Simulation summary

GGA-PBEsol gives the (001) surface of SmOF [Pnma] (6.8 Å film) a conduction band minimum below the vacuum level of 4.60 eV.

HSE predicts that the (11-20) surface of CaPb2Te3 [P-3m1] (11.3 Å film) has a conduction band minimum below the vacuum level of 3.50 eV.